DFT results

- ordered TlI0.25Cl0.75 in Cm: r2SCAN+rVV10 mean bond length at the I site for 7-fold coordination 3.416 Å, mean bond length at the Cl site for 7-fold coordination 3.355 Å